Simulation summary

According to r2SCAN with HSE06 band edges, Cu(Si) in diamond cubic elemental silicon (remark: less sure for a partly filled d or f shell; this method missed its lab check) has an acceptor level (0/−) above Ev of 0.35 eV and an acceptor level (0/−) below Ec of 0.79 eV. Experiment gives Si (Fd-3m) a defect level above the valence band of 0.478 eV (for Cu, substitutional, acceptor (0/-), DLTS activation energy) and a defect level above the valence band of 0.24 eV (for Cu, acceptor, atomic configuration uncertain, Hall effect or DLTS).

According to r2SCAN with HSE06 band edges + a hydrogenic model with r2SCAN's band mass, Ge on B's site in cubic BAs (F-43m) (remark: this method missed its lab check) has a donor level (+/0) above Ev of 1.78 eV and a donor level (+/0) below Ec of 0.05 eV.

According to DD-r2SCAN, a N(O)-v(O) pair in B4 zinc(II) oxide (in its lowest form at each charge) (remark: its two charges lie on unlike sites or axes; not checked against measurements) has a transition level (+/−) above Ev of 2.53 eV, a pressure dependence of the (+1/-1) level above EV, d(ET − EV)/dP of -61 meV/GPa and a pressure coefficient of EC − ε(+1/-1) of 76 meV/GPa.

At the DD-RSH-CAM level, Tiᵢ in rhombohedral aluminum trifluoride (remark: a lower state may be missing; less sure for a partly filled d or f shell; the host's gap may be too wide; this method missed its lab check) shows an acceptor level (0/−) above Ev of 12.40 eV, an acceptor level (0/−) below Ec of 3.12 eV, a double acceptor level (−/2−) above Ev of 13.18 eV and a double acceptor level (−/2−) below Ec of 2.34 eV.

At the r2SCAN with HSE06 band edges level, interstitial As in HfZrO4 (Cmmm) (remark: a lower state may be missing; the guest may have taken a host atom's site; an unsure finite-size correction; the host's gap may be too narrow) shows a transition level (5+/3+) above Ev of 2.06 eV and a transition level (5+/3+) below Ec of 3.24 eV.

At the HSE level, a P(Ge)-v(Si) pair in zinc blende SiGe (an ordered alloy, in its lowest form at each charge) (remark: the spin is unsure; not checked against measurements) shows an acceptor level (0/−) above Ev of 0.48 eV, a pressure dependence of the (0/-1) level above EV, d(ET − EV)/dP of 1 meV/GPa and a pressure coefficient of EC − ε(0/-1) of -19 meV/GPa.

According to HSE, Pd(Ga) in wurtzite gallium(III) nitride (#186) (remark: less sure for a partly filled d or f shell; a charge may not be stable; the host's gap may be too narrow) has a double donor level (2+/+) above Ev of 0.04 eV, a double donor level (2+/+) below Ec of 3.18 eV, a double acceptor level (−/2−) above Ev of 2.96 eV and a double acceptor level (−/2−) below Ec of 0.25 eV.

According to r2SCAN+rVV10, O2 on P's site in free-standing monolayer phosphorene (remark: such values missed their lab check) has a donor level (+/0) above Ev of -0.31 eV, a donor level (+/0) below Ec of 1.34 eV, a defect level ε(+1/0) with respect to the vacuum level of -5.51 eV, an acceptor level (0/−) above Ev of 0.97 eV, an acceptor level (0/−) below Ec of 0.06 eV and a defect level ε(0/-1) with respect to the vacuum level of -4.23 eV.

According to r2SCAN with HSE06 band edges, Zr on Si's site in α-Si3N4 (P31c) (on the 6c site with 4 N neighbours at a mean 1.74 Å) (remark: less sure for a partly filled d or f shell; a charge may not be stable; an unsure finite-size correction; the carriers may be the host's own; the host's gap may be too narrow) has a transition level (3−/4−) above Ev of 5.85 eV and a transition level (3−/4−) below Ec of 0.29 eV.

At the DD-r2SCAN level, Nᵢ in α-quartz silicon dioxide (net spin 1 μB at charge -2 and 0 μB at charge -3, in a metastable form at charge -2) (remark: one charge is never the lowest (negative U); an unsure charge correction) shows a triple acceptor level (2−/3−) above Ev of 7.39 eV and a triple acceptor level (2−/3−) below Ec of 3.19 eV.

According to DD-RSH-CAM + a hydrogenic model with r2SCAN's band mass, interstitial Zn in rutile SnO2 (P42/mnm) (remark: a lower state may be missing; the host's gap may be too wide; this method missed its lab check) has a double donor level (2+/+) above Ev of 4.04 eV, a double donor level (2+/+) below Ec of 0.10 eV, a donor level (+/0) above Ev of 4.12 eV and a donor level (+/0) below Ec of 0.03 eV.

According to HSE, Ru(Zr) in monoclinic zirconium oxide (#14) (in its lowest form at each charge) (remark: not checked against measurements) has a donor level (+/0) above Ev of 1.90 eV, a pressure dependence of the (+1/0) level above EV, d(ET − EV)/dP of -1 meV/GPa and a pressure coefficient of EC − ε(+1/0) of -3 meV/GPa.

At the DD-r2SCAN level, Ga on Si's site in 3C-SiC (F-43m) (in its lowest form at each charge) (remark: not checked against measurements) shows an acceptor level (0/−) above Ev of 0.45 eV, a pressure dependence of the (0/-1) level above EV, d(ET − EV)/dP of 1 meV/GPa and a pressure coefficient of EC − ε(0/-1) of -3 meV/GPa. When SiC (3C, F-43m) is measured, the defect level above the valence band is 343 meV (single crystal, for Ga, acceptor, cubic site, photoluminescence).

According to HSEsol, C(N) in sinoite (disilicon dinitride oxide) (in its lowest form at each charge) (remark: not checked against measurements) has a donor level (+/0) above Ev of 0.14 eV, a pressure dependence of the (+1/0) level above EV, d(ET − EV)/dP of 16 meV/GPa and a pressure coefficient of EC − ε(+1/0) of 43 meV/GPa.

At the DD-RSH-CAM level, C(Hf) in ferroelectric orthorhombic hafnium dioxide shows a transition level (0/2−) above Ev of 5.08 eV and a transition level (0/2−) below Ec of 2.02 eV.

According to G₀W₀@r2SCAN + r2SCAN relaxation energies, Ti(Ta) in LiNbO3-type lithium metatantalate (remark: less sure for a partly filled d or f shell; the host's gap is unsure; not converged with the cell's size; not checked against measurements) has a triple donor level (3+/2+) above Ev of 1.43 eV and a double acceptor level (−/2−) above Ev of 5.32 eV.